amorphous InGaZnO4 (cooled at 3 K/ps), In atom (with a share of the trapped electrons; neighbours O at 2.21, 2.23, 2.29, 2.33 and 2.60 Å; nearest metal Ga at 2.60 Å; 1.83 Å from the defect) at an O vacancy holding one H (charge -1; as H on metal; the missing O was bonded to 2 In and 1 Ga; nearest metals Ga at 1.5 Å, In at 1.8 Å, In at 2.3 Å, Zn at 3.1 Å and Zn at 3.2 Å) by DFT (r2SCAN) (remark: a learned potential made the glass; it may ionize in a larger cell; metals trap two of the electrons, and in HSE06 such forms are almost never as stable as charge +1) => defect-induced increase in the s-electron population of the atom's sphere 0.13